Calculations on a Ga atom (neighbours O at 1.84, 1.84, 1.86 and 1.87 Å; nearest metal Zn at 3.09 Å) in InGaZnO4 with an amorphous structure (defect-free, quenched sample 1) with HSE06 ΔSCF on r2SCAN geometries (remark: not checked against measurements; a learned potential made the glass) yield a Ga 2p BE shift vs. mean Ga BE of the defect-free film of -0.04 eV.

With HSE06 ΔSCF on r2SCAN geometries, we obtain for a Ga atom (with a share of the trapped electrons; neighbours O at 1.87, 1.96 and 2.02 Å; nearest metal Ga at 2.63 Å; 1.26 Å from the defect) at an O vacancy (charge 0; the missing O was bonded to 2 Ga; nearest metals Ga at 1.3 Å, Ga at 1.6 Å, Ga at 3.0 Å, Ga at 3.5 Å and Ga at 3.7 Å) in Ga2O3 with an amorphous structure (remark: not checked against measurements; a learned potential made the glass; includes a lasting rearrangement of the glass) a Ga 2p BE shift vs. mean Ga BE of the defect-free film of 0.05 eV.